First-principles data

## PtZn2Al (space group #59)
optB86b-vdW results
ΔHf: -0.46 eV atom⁻¹

## BaSrPdAg (space group #216)
MS2 results
ΔHf: -0.26 eV atom⁻¹

## Pt3TeSe5 (space group #156)
BEEF-vdW results
ΔHf: -0.33 eV atom⁻¹

## RbKNaAs (space group P63mc)
MS-PBEl results
ΔHf: -0.34 eV atom⁻¹

## TiTa2Pt (space group #40)
DFT-HSE06 results
ΔHf: -0.63 eV atom⁻¹

## CaSn2As (space group #123)
SOGGA results
ΔHf: -0.48 eV atom⁻¹

## Ti4In3 (space group P6/mmm)
SevenNet-0 (machine-learned potential) results
ΔHf: 0.04 eV atom⁻¹

## K2HfF4BrCl (space group Cm)
PET-MAD-S 1.6 (machine-learned potential) results
ΔHf: -3.18 eV atom⁻¹